Computed values

spinel Mg2VO4, Al substituting for Mg (Al_Mg), 1 in every 8 substituted; HSEsol; net magnetic moment of the simulation cell (spin only) 5 Bohr magnetons; maximum atom-resolved spin moment 1.209 Bohr magnetons
Cu3P2O8 (R3), Sb substituting for P (site 2 of 2), 1 in 4; GGA-PBEsol (remark: not the ground state); net magnetic moment of the simulation cell (spin only) 2 Bohr magnetons; maximum atom-resolved spin moment 0.488 Bohr magnetons
Li2NiO3 (C2/m), Cu substituting for Ni (Cu_Ni), 1 in every 8 substituted; r2SCAN+rVV10; net magnetic moment of the simulation cell (spin only) 1 Bohr magnetons; maximum atom-resolved spin moment 0.475 Bohr magnetons
MgTa2O6 (P4_2/mnm), Re substituting for Ta (Re_Ta), 1 in every 8 substituted; GGA-PBEsol; net magnetic moment of the simulation cell (spin only) 2 Bohr magnetons; maximum atom-resolved spin moment 0.989 Bohr magnetons
Cs2NaVF6 (R-3m), Cr substituting for V (site 1 of 2), 1 in 4; r²SCAN; net magnetic moment of the simulation cell (spin only) 9 Bohr magnetons; maximum atom-resolved spin moment 2.561 Bohr magnetons
InGa5P4As2 (Cm), neutral Ga vacancy (V_Ga) (site 3 of 5), 36 atoms per supercell; LDA (remark: doubtful); net magnetic moment of the simulation cell (spin only) 0.284 Bohr magnetons; maximum atom-resolved spin moment 0.048 Bohr magnetons
Cd2ZnS2Se (P3m1), neutral F interstitial (F_i), 24 atoms per supercell; SCAN (remark: doubtful: the moment doesn't fit the electron count, so bands are partly filled on this k-mesh); net magnetic moment of the simulation cell (spin only) 0.555 Bohr magnetons; maximum atom-resolved spin moment 0.076 Bohr magnetons
Rb2KMnF6 (I4/m), S substituting for F (S_F) (4-fold site), 1 in every 18 substituted; GGA-PBEsol; net magnetic moment of the simulation cell (spin only) 11 Bohr magnetons; maximum atom-resolved spin moment 3.320 Bohr magnetons
LiNbO3-type ZnTiO3 (R3c), Mn substituting for Zn (Mn_Zn), dopant: Mn, 25%; AK13; net magnetic moment of the simulation cell (spin only) 5.003 Bohr magnetons; maximum atom-resolved spin moment 4.542 Bohr magnetons
elpasolite K2NaCuF6, O substituting for F (O_F), dopant: O, 16.7%; TM; net magnetic moment of the simulation cell (spin only) 3 Bohr magnetons; maximum atom-resolved spin moment 1.112 Bohr magnetons
In3Al2AsSb4 (Imm2), neutral Sb vacancy (V_Sb) (site 3 of 4), 30 atoms per supercell; r2SCAN+D4 (remark: doubtful: the moment doesn't fit the electron count, so bands are partly filled on this k-mesh); net magnetic moment of the simulation cell (spin only) 0.629 Bohr magnetons; maximum atom-resolved spin moment 0.089 Bohr magnetons
Y2MnS4 (I4_1/amd), Zr substituting for Y (Zr_Y), 1 in every 8 substituted; GGA-PBEsol (remark: doubtful: the moment doesn't fit the electron count, so bands are partly filled on this k-mesh); net magnetic moment of the simulation cell (spin only) 19.22 Bohr magnetons; maximum atom-resolved spin moment 4.135 Bohr magnetons
stannite Ag2CdSnS4, Bi substituting for S (Bi_S), 1 in every 16 substituted; TM (remark: doubtful); net magnetic moment of the simulation cell (spin only) 0.336 Bohr magnetons; maximum atom-resolved spin moment 0.094 Bohr magnetons
perovskite ZnGeO3 (Pnma), Ag substituting for Zn (Ag_Zn), 1 in every 8 substituted; TASK; net magnetic moment of the simulation cell (spin only) 1 Bohr magnetons; maximum atom-resolved spin moment 0.464 Bohr magnetons
c-Zr3N4 (I-43d), Mn substituting for Zr, 1 in 12; PBEsol+SOC (remark: doubtful: the moment doesn't fit the electron count, so bands are partly filled on this k-mesh); net magnetic moment of the simulation cell (spin only) 3.554 Bohr magnetons; maximum atom-resolved spin moment 3.313 Bohr magnetons; magnitude of the largest atomic orbital magnetic moment 0.022 Bohr magnetons
BaSrRu2O6 (I-42m), Sb substituting for Ru (Sb_Ru), 1 in every 6 substituted; HSE; net magnetic moment of the simulation cell (spin only) 9 Bohr magnetons; maximum atom-resolved spin moment 1.329 Bohr magnetons
LaYS3 (P2_1/m), P substituting for S (P_S) (5-fold site), 1 in every 24 substituted; GGA-PBEsol; net magnetic moment of the simulation cell (spin only) 1 Bohr magnetons; maximum atom-resolved spin moment 0.421 Bohr magnetons
K3FeO2 (P4_12_12), N substituting for O (N_O), 1 in every 8 substituted; PBEsol+SOC; net magnetic moment of the simulation cell (spin only) 9.032 Bohr magnetons; maximum atom-resolved spin moment 2.741 Bohr magnetons; magnitude of the largest atomic orbital magnetic moment 0.030 Bohr magnetons
CuInSiTe4 (I-4), Co substituting for Cu, 1 in 5; r²SCAN; net magnetic moment of the simulation cell (spin only) 2 Bohr magnetons; maximum atom-resolved spin moment 1.911 Bohr magnetons
rutile VO2, Lu substituting for vanadium (Lu_V), 1 in every 8 substituted; HSE; net magnetic moment of the simulation cell (spin only) 6 Bohr magnetons; maximum atom-resolved spin moment 1.070 Bohr magnetons
CsBF4 (Pnma), Ra substituting for Cs (Ra_Cs), 1 in every 4 substituted; r2SCAN+rVV10 (remark: doubtful); net magnetic moment of the simulation cell (spin only) 0.500 Bohr magnetons; maximum atom-resolved spin moment 0.054 Bohr magnetons
cubic BAs, Mn substituting for B (Mn_B), 1 in every 27 substituted; r2SCAN+rVV10; net magnetic moment of the simulation cell (spin only) 4 Bohr magnetons; maximum atom-resolved spin moment 3.514 Bohr magnetons
Na2LiScCl6 (R3), neutral Sc vacancy (V_Sc), 40 atoms per supercell; GGA-PBEsol; net magnetic moment of the simulation cell (spin only) 3 Bohr magnetons; maximum atom-resolved spin moment 0.455 Bohr magnetons
Ga2S3 (I4_1md), Ge substituting for Ga (Ge_Ga), dopant: Ge, 6.25%; GGA-PBEsol; net magnetic moment of the simulation cell (spin only) 1 Bohr magnetons; maximum atom-resolved spin moment 0.176 Bohr magnetons
AgRhGeS4 (Imma), As substituting for S (As_S) (next to 1 Ag, 1 Ge and 2 Rh), 1 in every 16 substituted; GGA-PBEsol (remark: doubtful); net magnetic moment of the simulation cell (spin only) 0.376 Bohr magnetons; maximum atom-resolved spin moment 0.056 Bohr magnetons
L12 MnPt3, Li substituting for Pt (Li_Pt), 1 in every 24 substituted; HSE (remark: doubtful: the cells may be in different spin or electronic states, so their differences needn't come from the stated change); net magnetic moment of the simulation cell (spin only) 37.85 Bohr magnetons
Ni3V2O8 (Cmce), Au substituting for Ni (site 2 of 2), 1 in 6; optB88-vdW (remark: doubtful: the moment doesn't fit the electron count, so bands are partly filled on this k-mesh); net magnetic moment of the simulation cell (spin only) 10.5 Bohr magnetons; maximum atom-resolved spin moment 1.524 Bohr magnetons
double perovskite MgLa2GeO6, Fe substituting for Mg (Fe_Mg), 1 in every 4 substituted; r²SCAN; net magnetic moment of the simulation cell (spin only) 4 Bohr magnetons; maximum atom-resolved spin moment 3.514 Bohr magnetons
BaSr2AlO4F (I4/mcm), In substituting for Sr (In_Sr), 1 in every 8 substituted; r2SCAN+D3(BJ)-ATM; net magnetic moment of the simulation cell (spin only) 1 Bohr magnetons; maximum atom-resolved spin moment 0.226 Bohr magnetons
Zr2TiS6 (P-3m1), neutral Ti vacancy (V_Ti), 36 atoms per supercell; BEEF-vdW (remark: doubtful: the moment doesn't fit the electron count, so bands are partly filled on this k-mesh); net magnetic moment of the simulation cell (spin only) 0.668 Bohr magnetons; maximum atom-resolved spin moment 0.094 Bohr magnetons
Cd4MnSe4Te (I-4), I substituting for Te (I_Te), 1 in every 4 substituted; HISS (remark: doubtful: the k-mesh, or the interpolation on it, may be too coarse); net magnetic moment of the simulation cell (spin only) 21 Bohr magnetons
AlSCl (P2_1/m), neutral S-on-Cl antisite (S_Cl), 48 atoms per supercell; OFR2; net magnetic moment of the simulation cell (spin only) 1 Bohr magnetons; maximum atom-resolved spin moment 0.541 Bohr magnetons